| formula | space group | system | method | result | experimental value |
|---|---|---|---|---|---|
| Be$_{15}$In$_{2}$Ge$_{15}$N$_{32}$ | P1 | - | r2SCANh | calculated VBM–CBM gap 4.35 eV | - |
| (01$\bar{1}$8) Ti$_{3}$VO$_{6}$ surface | R$\bar{3}$ | - | DFT-r2SCAN | work function Φ 3.69 eV | - |
| (110) Sr$_{4}$Zr$_{2}$TiO$_{8}$Se$_{2}$ surface | Pc | - | DFT-r2SCAN | surface energy σ 0.91 J/m^2 | - |
| Ga$_{2}$Al$_{7}$As$_{9}$ | P31m | - | DFT-HSE06 | calculated E$_{g}$ (direct) 2.30 eV; calculated band gap with SOC 1.95 eV | - |
| Sr$_{2}$Bi$_{2}$O$_{7}$ | Imma | - | r2SCAN+rVV10 | magnetic moment per atom 0.00 μ_B/atom | - |
| RhPtSiAs | Pmn2$_{1}$ | - | DFT-r2SCAN | volume per atom 15.4 Å^3/atom | - |
| TlAuTe$_{2}$ | Cmcm | - | DFT-HSE06 | magnetic moment per atom 0.00 μ_B/atom | - |
| MgHgSn$_{2}$P$_{2}$ | P$\bar{3}$m1 | - | r2SCAN+rVV10 | magnetic moment per atom 0.00 μ_B/atom | - |
| alpha-V2O5 | Pmmn | - | GW (G0W0 from r2SCAN) | calculated VBM–CBM gap 3.38 eV | band gap = 2.23 eV |
| Pb$_{4}$Zr$_{3}$TiO$_{12}$ (PZT 75/25) | I4mm | (100) facet | DFT-r2SCAN | surface energy σ 0.90 J/m^2 | - |
| (001) NiCu$_{2}$Au$_{5}$ surface | P4/mmm | spin-unpolarized | DFT-r2SCAN | surface energy σ 1.16 J/m^2 | - |
| Ca15Sc(BO3)(SeO3)15 | P1 | - | r2SCANh | crystallographic density D$_{x}$ 3.90 g cm⁻³ | - |
| Hf2Hg | P63/mmc | - | DFT-r2SCAN | bulk modulus K 103 GPa | - |
| Au$_{17}$InAl$_{18}$S$_{36}$ | Amm2 | - | B3LYP | calculated band gap with SOC 1.76 eV; crystallographic density D$_{x}$ 5.74 g cm⁻³; signed distance to the hull of all other phases (positive above) 54 meV per atom | - |
| Cr3Ru2InGe | P4/nmm | - | DFT-r2SCAN | volume per atom 14.9 Å^3/atom | - |
| Hf$_{2}$Zr$_{2}$TiC$_{3}$N$_{2}$ | P$\bar{6}$m2 | - | DFT-r2SCAN | shear modulus μ 156 GPa; modulus of elasticity 387 GPa | - |
| tetragonal B$_{2}$Ir$_{2}$Zn | I4/mmm, #139 | - | revTPSS | crystallographic density D$_{x}$ 14.42 g cm⁻³; N(E$_{F}$) 0.24 per eV per atom | - |
| Mg$_{2}$ScO$_{2}$(BO$_{3}$) | Pbam | - | DFT-r2SCAN | enthalpy of formation -3.16 eV/atom | - |
| pyrope (Mg$_{3}$Al$_{2}$Si$_{3}$O$_{12}$) | - | - | DFT-HSE06 | calculated E$_{g}$ (direct) 7.13 eV | band gap = 8.7 eV (pyrope, 300 K, normal-incidence specular reflectance) |
| BaCaMgP$_{2}$ | Cmc2$_{1}$ | - | DD-r2SCANH with spin-orbit coupling | smallest vertical gap relative to the band gap E$_{g}$, both from DD-r2SCANH 0.20 eV | - |
| (110) RuGaAl surface | I4mm | - | DFT-r2SCAN | work function Φ 4.38 eV | - |
| InHf$_{4}$N$_{3}$ | P6$_{3}$/mmc | - | DFT-r2SCAN | volume per atom 14.1 Å^3/atom | - |
| LiPt3 | Cmmm | - | DFT-r2SCAN | bulk modulus K 206 GPa | - |
| Hf5In3N3 | R3m | - | DFT-r2SCAN | bulk modulus K 148 GPa | - |
| tetragonal LaC2 | I4/mmm | (110) surface | r2SCAN+rVV10 | work function Φ 2.26 eV | - |
| Hf6Cd4Tl2N3 | P-3m1 | - | DFT-r2SCAN | magnetic moment per atom 0.00 μ_B/atom | - |
| CoNi$_{2}$CuGa$_{6}$ | P3m1 | - | DFT-r2SCAN | calculated VBM–CBM gap 0.00 eV | - |
| Sn$_{3}$WO$_{6}$ | R$\bar{3}$m | - | DFT-r2SCAN | shear modulus μ 12 GPa; modulus of elasticity 30 GPa | - |
| ScTi$_{5}$N$_{3}$ | C2/m | neutral missing N atom ($\mathrm{v_{N}}$) | DFT-PBEsol | ΔM$_{tot}$ per vacancy 0.00 Bohr magnetons | - |
| Sn$_{9}$O$_{14}$ | P2/c | - | r2SCAN+rVV10 | bulk modulus K 59 GPa | - |
| Ba$_{2}$Sc$_{6}$Te$_{9}$ | P$\bar{6}$2m | - | DFT-r2SCAN | crystallographic density D$_{x}$ 5.20 g cm⁻³; signed distance to the hull of all other phases (positive above) 48 meV per atom; crystal binding energy relative to isolated atoms 4.40 eV/atom; N(E$_{F}$) 0.23 per eV per atom | - |
| Lu2Ni2I | P63/mmc | - | DFT-r2SCAN | bulk modulus K 58 GPa | - |